Simulation summary

LAK ΔSCF on r2SCAN geometries gives an In atom (with a share of the trapped electrons; neighbours O at 2.11, 2.11 and 2.23 Å; nearest metal In at 2.80 Å; 2.76 Å from the defect) at interstitial H (charge -1; as a hydroxyl; nearest metals In at 2.6 Å, In at 2.7 Å, In at 2.8 Å, In at 2.8 Å and Zn at 3.1 Å) in amorphous In-Ga-Zn oxide (In:Ga:Zn = 4:2:3) (remark: not checked against measurements; a learned potential made the glass; it may ionize in a larger cell; metals trap two of the electrons, and in HSE06 such forms are almost never as stable as charge +1; includes a lasting rearrangement of the glass; without the cell's charged background, about 0.2 eV higher per unit of positive charge) an In 3d core-level binding energy shift relative to the In average in the defect-free film of -0.43 eV.

LAK ΔSCF on r2SCAN geometries predicts that an In atom (with a share of the trapped electrons; neighbours O at 2.13, 2.20, 2.21 and 2.40 Å; nearest metal Ga at 2.66 Å; 1.93 Å from the defect) at an O vacancy (charge 0; the missing O was bonded to 1 In and 2 Ga; nearest metals Ga at 1.4 Å, In at 1.9 Å, Ga at 2.0 Å, In at 3.5 Å and In at 3.6 Å) in amorphous In-Ga-Zn oxide (In:Ga:Zn = 4:1:1) (remark: not checked against measurements; a learned potential made the glass) has an In 3d core-level binding energy shift relative to the In average in the defect-free film of -0.42 eV.

r2SCAN ΔSCF gives an In atom (with a share of the trapped electrons; neighbours O at 2.14, 2.15, 2.30 and 2.46 Å; nearest metal In at 2.79 Å; 4.9 Å from the defect) at interstitial H (charge -1; as a hydroxyl; nearest metals In at 2.5 Å, Zn at 2.7 Å, Zn at 2.7 Å, Zn at 2.7 Å and Zn at 2.7 Å) in amorphous In-Ga-Zn-O (In:Ga:Zn = 1:1:4) (remark: not checked against measurements; a learned potential made the glass; metals trap two of the electrons, and in HSE06 such forms are almost never as stable as charge +1; includes a lasting rearrangement of the glass; without the cell's charged background, about 0.2 eV higher per unit of positive charge) an In 3d core-level binding energy shift relative to the In average in the defect-free film of -0.14 eV.

LAK ΔSCF on r2SCAN geometries gives an In atom (with a share of the trapped electrons; neighbours O at 2.10, 2.20, 2.36 and 2.37 Å; nearest metal Ga at 2.64 Å; 2.53 Å from the defect) at interstitial H (charge -1; as a hydroxyl; nearest metals Zn at 2.4 Å, Zn at 2.4 Å, In at 2.5 Å, Ga at 2.6 Å and In at 2.6 Å) in amorphous InGaZnO4 quenched at 270 K/ps (remark: not checked against measurements; a learned potential made the glass; metals trap two of the electrons, and in HSE06 such forms are almost never as stable as charge +1; without the cell's charged background, about 0.2 eV higher per unit of positive charge) an In 3d core-level binding energy shift relative to the In average in the defect-free film of -0.20 eV.

HSE06 ΔSCF on r2SCAN geometries predicts that Ti on In's site in bixbyite In2O3 in Ia-3 (charge +1, on the In site with 6 O at 2.13 to 2.23 Å, atom: In with 6 O at 2.16 to 2.28 Å, 3.4 Å from the defect) (remark: such values missed their lab check, which had only other elements) has an In 3d core-level shift relative to the same site in the perfect crystal of 0.42 eV and an In 3d core-level binding energy shift relative to the average over In sites in the perfect crystal of 0.37 eV.

HSE06 ΔSCF on r2SCAN geometries gives an In atom (with a share of the trapped electrons; neighbours O at 2.11, 2.13 and 2.17 Å; nearest metal Zn at 2.63 Å; 1.23 Å from the defect) at an O vacancy (charge 0; the missing O was bonded to 1 In and 2 Zn; nearest metals In at 1.2 Å, Zn at 2.3 Å, Zn at 2.4 Å, In at 3.0 Å and Zn at 3.1 Å) in amorphous In-Ga-Zn-O (In:Ga:Zn = 2:1:3) (remark: not checked against measurements; a learned potential made the glass; includes a lasting rearrangement of the glass) an In 3d core-level binding energy shift relative to the In average in the defect-free film of 0.01 eV.

LAK ΔSCF on r2SCAN geometries gives an In atom (with a share of the trapped electrons; neighbours O at 2.11, 2.16, 2.25, 2.34 and 2.62 Å; nearest metal In at 2.98 Å; 2.4 Å from the defect) at an O vacancy (charge 0; the missing O was bonded to 4 In; nearest metals In at 2.0 Å, In at 2.1 Å, In at 2.3 Å, In at 2.4 Å and In at 3.5 Å) in amorphous oxide of In and Zn in the atomic ratio 5:1 (remark: not checked against measurements; a learned potential made the glass; it may ionize in a larger cell) an In 3d core-level binding energy shift relative to the In average in the defect-free film of -0.54 eV.

HSE06 ΔSCF on r2SCAN geometries gives an In atom (neighbours O at 2.09, 2.10, 2.15, 2.17 and 2.27 Å; H at 2.13 Å; nearest metal Ga at 3.02 Å; 2.13 Å from the defect) at interstitial H (charge -1; as H on metal; nearest metals In at 2.1 Å, In at 2.2 Å, In at 2.2 Å, In at 2.9 Å and Zn at 2.9 Å) in amorphous In-Ga-Zn-O (In:Ga:Zn = 5:1:6) (remark: not checked against measurements; a learned potential made the glass; usually not the lowest form at this charge; without the cell's charged background, about 0.2 eV higher per unit of positive charge) an In 3d core-level binding energy shift relative to the In average in the defect-free film of -0.11 eV.

r2SCAN ΔSCF gives an In atom (neighbours O at 2.10, 2.16, 2.17 and 2.21 Å; H at 1.81 Å; nearest metal In at 3.26 Å; 1.81 Å from the defect) at an O vacancy holding two H (charge 0; as two H on metals; the missing O was bonded to 2 In, 1 Ga and 1 Zn; nearest metals Zn at 1.9 Å, Ga at 2.1 Å, In at 2.5 Å, In at 3.1 Å and In at 3.6 Å) in amorphous In-Ga-Zn-O (In:Ga:Zn = 3:2:1) (remark: not checked against measurements; a learned potential made the glass) an In 3d core-level binding energy shift relative to the In average in the defect-free film of -0.22 eV.

LAK ΔSCF on r2SCAN geometries predicts that an In atom (with a share of the trapped electrons; neighbours O at 2.14, 2.21 and 2.26 Å; nearest metal Ga at 3.13 Å; 1.3 Å from the defect) at an O vacancy (charge 0; the missing O was bonded to 2 In and 1 Zn; nearest metals In at 1.3 Å, In at 2.2 Å, Zn at 2.8 Å, Ga at 3.2 Å and In at 3.5 Å) in amorphous In-Ga-Zn-O (In:Ga:Zn = 3:1:1) (remark: not checked against measurements; a learned potential made the glass; includes a lasting rearrangement of the glass) has an In 3d core-level binding energy shift relative to the In average in the defect-free film of -0.18 eV.

r2SCAN ΔSCF predicts that an In atom (with a share of the trapped electrons; neighbours O at 2.17, 2.18 and 2.19 Å; nearest metal In at 2.90 Å; 3.46 Å from the defect) at interstitial H (charge -1; as a hydroxyl; nearest metals Ga at 2.4 Å, In at 2.6 Å, In at 2.6 Å, Ga at 2.8 Å and In at 2.9 Å) in amorphous In-Ga oxide (In:Ga = 2:1) (remark: not checked against measurements; a learned potential made the glass; metals trap two of the electrons, and in HSE06 such forms are almost never as stable as charge +1; without the cell's charged background, about 0.2 eV higher per unit of positive charge) has an In 3d core-level binding energy shift relative to the In average in the defect-free film of -0.17 eV.

r2SCAN ΔSCF on HSE06 geometries gives an In atom (bonded to 4 O at 2.03 to 2.17 Å; 4.4 Å into the amorphous In3GaZn2O8 from the interface) in a stack of a-Al2O3/a-In3GaZn2O8 stack (remark: atoms' shifts narrowly missed their lab check; one small model of the interface) a ΔE_B(In 3d) referenced to the average line position inside the a-In3GaZn2O8 layer of 0.59 eV.